Crystal & Symmetry & System & Theory & Remark & Result \\
\hline
cation-codoped polar orthorhombic ZrO₂ containing Zn (3.12% of cation sites) and W (3.12% of cation sites) & - & stress-free, one quasi-random Zr30ZnWO64 cell, uniform polarization reversal with the polar and spacer layers swapping roles & r2SCAN+rVV10 & - & average relative displacement of anions and cations on polarization reversal 0.560 Å; average effective charge carried by an anion during switching -1.98 e \\
N substituting for O, with H added, near the a-Al₂O₃/a-InGaZn₄O₇ interface & - & 0.3 Å into the amorphous Al2O3 from interface 1 & TASK & one site in one model; a metastable level in HSE06; the same calculation in HSE06 missed its lab check & -1/-2 trap level above the valence band edge of amorphous InGaZn₄O₇ 1.29 eV \\
copper substituting for nickel at the coincidence interface of NiAl(110) with two graphene layers & - & most stable site, one solute atom per 1.04 nm², matched at 9:20 surface cells, rotated by 30°, graphene strained by 0.8% and -1.2% & r2SCAN+rVV10 & an idealized interface, with no sites tried inside the graphene & nearest Al neighbor distance of the Cu solute 2.51 Å; nearest Ni neighbor distance of the Cu solute 2.83 Å; Q_Bader(Cu solute) -1.17 e; Voronoi atomic volume of segregated Cu 16.4 Å3 \\
bare rhodium (111) substrate & - & band of the bend of CH bonded to two C and Rh (mixed with the C-C stretch of CH bonded to two C and Rh; the highest in wavenumber of 6 such; 2 modes per cell) at the reacting site before the step C5H5* + H* → CpH (earlier: CpH dissociates at a bond to H), 1.0 nm² cell & r2SCAN+rVV10 & such values missed their lab check in r2SCAN+rVV10 & intensity-weighted ⟨ν̃_harm⟩ 1374 1/cm; harmonic wavenumber with deuterium substituted for hydrogen 1248 1/cm \\
fully strained Al₀.₂₅Ga₀.₇₅N epilayer on GaN(0001) & - & Ga atom (bonded to 1 H at 1.82 Å and 4 N at 1.97 to 2.03 Å; bonded to the added H; 1.6 Å into the GaN from the interface at the N face (000-1) of GaN) at interstitial H (charge -1; 2.3 Å into the GaN from the interface at the N face (000-1) of GaN) in a stack & r2SCAN ΔSCF on HSE06 geometries & atoms' shifts narrowly missed their lab check; one small model of the interface; the alloy is an ordered stand-in & Ga 2p chemical shift relative to the same atom in the absence of the defect -0.71 eV \\
magnesium oxide & - & Cu_Mg, charge 0, spin 1/2, about D4h symmetry, nucleus: Mg with 6 O at 2.06 to 2.11 Å, 4.22 Å from the atom with the most spin, mean of 4 alike & DD-PBE0 on HSE06 geometries & the isotropic part lacks core polarization & isotropic HFCC of magnesium-25 -0.38 MHz; anisotropic ²⁵Mg hyperfine coupling constant b (A∥ = a + 2b) -0.11 MHz \\
bixbyite indium(III) oxide & Ia3̄, cubic & Te_O, net spin 0 μB at charge +4 and 1 μB at charge +3 & HISS & it has rearranged away from the named sites; one charge is never the lowest (negative U); from an extrapolated curve; such barriers missed their lab check, and real ones can be far lower & classical electron capture barrier at charge +4 from the configuration coordinate diagram 0.03 eV; electron capture barrier from Marcus theory (initial charge state +4) 0.03 eV \\
bare tetragonal W2N(001), of the β-Mo2N type & - & ordered monolayer of the carboxylic acid C19H38O2 (R-COOH → RCOO* + ½ H2, R = octadecyl) & rev-vdW-DF2 & this kind of calculation missed its lab check & most favorable packing density by energy per molecule (3.64 or 5.46) 5.46 molecules/nm² \\
N substituting for O near the a-SiO₂/a-InGaZnO₄ interface & - & 1.3 Å into the amorphous InGaZnO4 from interface 1 & HSE06 hybrid DFT & one site in one model; the glass itself may hold the carrier; includes a wider rearrangement of the stack; an unsure charge correction; this method missed its lab check & +5/0 trap level above the valence band edge of amorphous InGaZnO₄ 2.22 eV; +5/-1 trap level above the valence band edge of amorphous InGaZnO₄ 2.21 eV \\
bare rutile-phase TiO₂ (110) substrate & - & N atom (in H3N2; bonded to 2 H and N, and to Ti of the surface) of the adsorbed product of the step N2H4 → NHNH2* + H* (N2H4 dissociates at a bond to H), coverage 0.87 per nm² & r2SCAN ΔSCF on r2SCAN+rVV10 geometries & not checked against measurements; the product may have lower forms & N 1s CLS vs. the N site with 2 H and one N as bonded neighbors in gas-phase N₂H₄ 0.44 eV; initial-state contribution to the N 1s core-level shift relative to N bonded to 2 H and N in gas-phase N₂H₄ 2.90 eV; N 1s final-state shift vs. N with 2 H and one N as nearest neighbors in N₂H₄ vapor -2.46 eV \\
NbC & Fm-3m & Ti on Nb's site & RPBE on r2SCAN geometries & not checked against measurements; the ideal crystal is unstable in this method & solution energy of Ti relative to bulk Ti and bulk Nb -0.78 eV \\
the reaction SiH3CH3* → CH3* + SiH3* on Si-terminated MnP-type RhSi(011) (axes b < a < c) precovered with 20.2 Rh per nm² & - & 1.58 nm² cell & RPBE//rev-vdW-DF2 & it may split as it lands; the path may rise further; only an estimate, as no saddle converged; further bonds break past the saddle & activation energy from the adsorbed reactant 0.07 eV \\
TaCl5 adsorbed on bare wurtzite ZnO(10-10) & - & coverage 0.75 per nm², intact & ωB97M-V//r2SCAN+rVV10 & not checked against measurements; at best metastable, as a reacted form is lower in r2SCAN+rVV10; a bond of the surface opens & adsorption energy, negative when adsorption is favourable -4.20 eV \\
amorphous Ga-Zn oxide (Ga:Zn = 1:5) & - & Zn atom (bonded to 4 O; 2.72 Å from the defect) at an O vacancy (charge 0; the missing O was bonded to 1 Ga and 3 Zn; nearest metals Ga at 1.5 Å, Zn at 1.6 Å, Zn at 2.7 Å, Zn at 2.8 Å and Zn at 3.1 Å) & r2SCAN meta-GGA & such values missed their lab check; a learned potential made the glass & nuclear quadrupole coupling constant C_Q of ⁶⁷Zn 36.7 MHz; asymmetry parameter η of the electric field gradient tensor 0.83 \\
amorphous In-Ga-Zn oxide (In:Ga:Zn = 2:3:1) & - & O atom (neighbours Ga at 1.95 Å (which has 5 O), In at 2.17 Å (4 O), In at 2.26 Å (5 O), In at 2.34 Å (6 O); 2.74 Å from the defect) at an O vacancy holding one H (charge 0; as H on metal; the missing O was bonded to 2 In and 2 Ga; nearest metals Ga at 2.0 Å, In at 2.1 Å, Ga at 2.2 Å, In at 2.2 Å and Zn at 3.4 Å) & LAK on r2SCAN geometries & a learned potential made the glass; it may ionize in a larger cell; this form is never the stable one in HSE06 & local s spin magnetization inside the PAW sphere 0.007 electrons; atomic p spin population (PAW sphere) 0.059 electrons \\
silicon & Fd3̄m, cubic & Ta_Si at the 60° perfect dislocation, Burgers vector 1/2⟨110⟩, line along ⟨110⟩, glide plane (111), core structure: glide set, with a 5/7 ring and its core atoms paired along the line, one defect per 15.4 Å of line & HSE06 on r2SCAN geometries & not checked against measurements & lowest-formation-energy charge state in the dislocation core, EF at midgap 1 e; equilibrium charge state q in the bulk for EF = E_VBM + Eg/2 0.00 e; (+1/0) transition level above the bulk valence band maximum for the defect at the dislocation core 0.69 eV; ε(+1/0) − E_VBM in the bulk 0.36 eV; ε(0/-1) − E_VBM in the bulk 0.81 eV \\
gallium nitride & - & Li_Ga–Liᵢ, in its lowest form at each charge & r2SCAN meta-GGA & not checked against measurements & relaxation volume of the defect with charge +1, electron chemical potential at the VBM 5.5 Å3; relaxation volume for q = +1, EF at the CBM 11.2 Å3; strain derivative of the defect formation energy, dE_f/dε, for biaxial tension in the (001) plane, q = +1, EF at the VBM -155 meV/%; lowest slope of formation energy vs. tensile strain among defect orientations, uniaxial stress along [100], charge +1, Fermi level at the valence band maximum -68 meV/%; strain coefficient of the formation energy (tension positive) for uniaxial loading along [100] with free lateral relaxation, most positive over orientations, charge +1, Fermi level at EV -44 meV/% \\
amorphous In-Ga oxide (In:Ga = 1:1) & - & Ga atom (neighbours O at 1.85, 1.86, 2.04 and 2.12 Å; H at 1.67 Å; nearest metal Ga at 3.10 Å; 1.67 Å from the defect) at an O vacancy holding two H (charge +2; as one H on metal and a hydroxyl; the missing O was bonded to 2 In and 2 Ga; nearest metals Ga at 2.0 Å, In at 2.3 Å, Ga at 2.3 Å, In at 3.0 Å and In at 3.3 Å) & HSE06 ΔSCF on r2SCAN geometries & not checked against measurements; a learned potential made the glass; without the cell's charged background, about 0.2 eV higher per unit of positive charge & Ga 2p core-level binding energy shift relative to the Ga average in the defect-free film 0.15 eV \\
monoclinic ZrO2 & P21/c & Al on Zr's site next to Si on Zr's site, in its lowest form at each charge & DD-r2SCAN & not checked against measurements & minimum principal component of the elastic dipole tensor, charge state -1, Fermi level at the valence band maximum (positive for expansion) -21.1 eV; intermediate principal double-force moment of the defect (elastic dipole, positive = expansive), charge -1, Fermi level at the top of the valence band -7.3 eV; highest elastic dipole principal value for the defect with charge -1, Fermi level at the top of the valence band (expansion positive) 4.9 eV \\
adsorbate-free RuAl(110) & - & ordered monolayer of the alkyne C20H38 (R-C≡CH → RCC* + ½ H2, R = octadecyl), 3.19 molecules per nm², 2 per cell & rev-vdW-DF2 & not checked against measurements; r2SCAN+rVV10's magnetism here may be an artefact & average reaction energy per adsorbate (uncoated surface and gas as reference, negative = favourable) -3.59 eV; monolayer formation energy per unit area from the uncoated surface and the gas (negative if favourable) -11.5 eV/nm²; work function Φ of the uncoated substrate 4.97 eV \\
single Nb adatom on clean GaAs(110) & - & unreacted with the surface & HSE06+D3(BJ)//r2SCAN+rVV10 & the same calculation in r2SCAN+rVV10 missed its lab check & Eb = E_slab + E_atom − E_slab+atom 4.43 eV \\
NH₂ adsorbed on F-precovered Ru(0001) with 11.8 F atoms per nm² & - & 1.02 nm² cell & optB88-vdW//rev-vdW-DF2 & the same calculation in rev-vdW-DF2 missed its lab check on clean surfaces & reaction energy of formation from gaseous NH₃ and gaseous H₂ -0.38 eV; change in adsorption energy relative to the clean surface (positive = weaker binding) 0.36 eV \\
W substituting for Al at the coincidence interface of Al₃Sc(111) with N-terminated wurtzite AlN(0001̄) & - & one solute atom per 1.16 nm², matched at 4:13 surface cells, rotated by 13.9°, AlN strained by 3.2% and 3.2% & r2SCAN meta-GGA & not checked against measurements; an idealized interface, with no sites tried inside the AlN & solute segregation energy to the energetically preferred site from a substitutional site in bulk Al₃Sc (negative if bound) -1.13 eV \\
bare zinc-blende ZnS(110) & - & etch step COF2(g) → COF (on 1 S) + F (on 1 Zn) (COF2 breaking its C-F bond), 1.22 nm² cell & ωB97M-V//r2SCAN+rVV10 & not checked against measurements & ΔE_ads before reaction (negative if bound) -0.57 eV; energy change from the separated reactants to the product 0.05 eV \\
gas-phase formation of RuH₃F₂ and AlH₂F from RuH₂F₃ and AlH₃ via ligand exchange & - & - & PW6B95-D3(BJ)//ωB97X-D3(BJ) & not checked against measurements; a species has a lower, rearranged form; a species is a high-lying doublet, not what would really form & 298 K reaction enthalpy -314.5 kJ mol⁻¹ \\
Ru at the coincidence interface of Rh(111) with bcc Ta(110) & - & one solute atom per 0.75 nm², matched at 6:5 surface cells, rotated by 19.5°, Ta strained by -0.4% and -2.4% & RPBE & not checked against measurements; an idealized interface, with no sites tried inside the Ta & lowest segregation energy, referenced to a substitutional site in bulk Rh (negative values favour segregation) 0.06 eV \\
gaseous Ti(NMe2)2(OH) & - & name: bis(dimethylamido)(hydroxo)titanium & G0W0@ωB97X-D3(BJ)//ωB97X-D3(BJ) & not checked against measurements & binding energy of the occupied level numbered 13 from the HOMO, degenerate sets counted once 15.3 eV; binding energy of the occupied level numbered 14 from the HOMO, degenerate sets counted once 15.7 eV; binding energy of the occupied level numbered 15 from the HOMO, degenerate sets counted once 16.2 eV; binding energy of the occupied level numbered 16 from the HOMO, degenerate sets counted once 19.7 eV; binding energy of the occupied level numbered 17 from the HOMO, degenerate sets counted once 22.7 eV; binding energy of the occupied level numbered 18 from the HOMO, degenerate sets counted once 27.0 eV \\
In-Ga-Zn oxide (amorphous, 3:2:1 metal atomic ratio) & - & O atom (bonded to 1 In and 2 Ga; 3.78 Å from the defect) at an O vacancy (charge 0; the missing O was bonded to 1 In, 1 Ga and 1 Zn; nearest metals Zn at 1.6 Å, Ga at 1.6 Å, In at 2.2 Å, Ga at 3.2 Å and Ga at 3.7 Å) & HSE06 on r2SCAN geometries & such values missed their lab check; a learned potential made the glass & ¹⁷O quadrupole coupling constant (C_Q) 5.54 MHz \\
interstitial H in a non-crystalline In-Ga-Sn mixed oxide (In:Ga:Sn = 4:1:1 by moles of metal) & - & 155-atom sample no. 5, Fermi level at the conduction band minimum, against ½H2 & HSE06 (relaxed in HSE06) & a learned potential made the glass; not checked against measurements; includes a lasting rearrangement of the glass & lowest formation energy over all sites for a hydroxyl next to two trapped electrons at charge -1 0.62 eV \\
ferroelectric orthorhombic hafnia & - & Mg_Hf–Mg_Hf, charge -1, spin 1/2, about C1 symmetry, nucleus: Mg with 6 O at 2.05 to 2.30 Å, part of the defect, 3.19 Å from the atom with the most spin & DD-PBE0 on HSE06 geometries & this charge is never the stable one; the electron may be partly the host's own & ²⁵Mg nuclear quadrupole coupling constant -7.76 MHz; spin density integrated over the atom's Voronoi cell 0.009 electrons \\
aqueous-phase ligand exchange equilibrium [Bi(NH₃)₃(H₂O)₅]³⁺ + NH₃ ⇄ [Bi(NH₃)₄(H₂O)₄]³⁺ + H₂O & - & - & PBE0-D3(BJ)/SMD//B3LYP-D4 with 12 explicit outer waters & the same calculation in ωB97M-V/SMD missed its lab check; the method's mean absolute error on like measurements is 3.3 log units & log stability constant (log₁₀ K) at 25 °C 5.7 \\
the reaction Ni(CH2CHCH2)(Cp)* → Ni(CH2CHCH)(Cp)* + H* on Si-terminated NiSi2(111) precovered with 5.2 CH3 per nm² & - & 1.15 nm² cell & rev-vdW-DF2 & this method missed its lab check on clean surfaces' barriers & activation energy from the adsorbed reactant 1.27 eV; apparent activation energy relative to the gas-phase reactant 0.55 eV \\